Calculations on the reaction Ru(Me-amd)* → Ru* + Me-amd* on Ru(0001) (Me-amd: N,N'-dimethylacetamidinate) with rev-vdW-DF2 (remark: this method missed its lab check) yield a barrier height from the adsorbed reactant to the transition state of 0.24 eV.
Calculations on Si–O bond scission in adsorbed SiO on Mo(110) with a Si precoverage of 16.9 × 10^14 cm⁻² (in-plane cell area 1.12 nm²) with r2SCAN+rVV10//rev-vdW-DF2 (remark: the same calculation in rev-vdW-DF2 missed its lab check on clean surfaces' barriers; the barrier may be too high, as the path starts above the reactants' lowest state) yield a barrier height from the adsorbed reactant to the transition state of 0.70 eV, a transition-state energy relative to the gas-phase reactant of -1.53 eV and a transition-state destabilization relative to the clean surface, both energies referenced to the gas (positive = less stable) of 2.15 eV.
With optB88-vdW//rev-vdW-DF2, we obtain for CH₂C(O)CHCHCHC(a) → CH₂C(O)CCHCHC(a) + H(a) on the Rh(211) facet (remark: the same calculation in rev-vdW-DF2 missed its lab check) a barrier height from the adsorbed reactant to the transition state of 0.96 eV.